Task: estimate the DFT-HSE06 result for a carbon-on-silicon antisite defect adjacent to a gallium dopant on a silicon site in 4H-SiC [P63mc] (in its lowest form at each charge) (remark: not checked against measurements).
Answer: lowest principal value of the elastic dipole (positive if it expands the crystal) (charge -1, Fermi level at the valence band top) -10.2 eV, middle principal value of the elastic dipole (positive if it expands the crystal) (charge -1, Fermi level at the valence band top) -9.7 eV and highest principal value of the elastic dipole (positive if it expands the crystal) (charge -1, Fermi level at the valence band top) -4.6 eV